1. N replacing O near the interface of an amorphous HfO₂ layer on amorphous InGaZn₄O₇, within a-HfO₂, 1.7 Å beyond interface 2, first shell of 3 Hf: HSE (remark: one site in one model; includes a wider rearrangement of the stack; not converged with the cell's size; this method missed its lab check; includes rebonding) offset ΔQ of the potential energy minima in the configuration coordinate diagram, +5/-1 44.2 amu^½ Å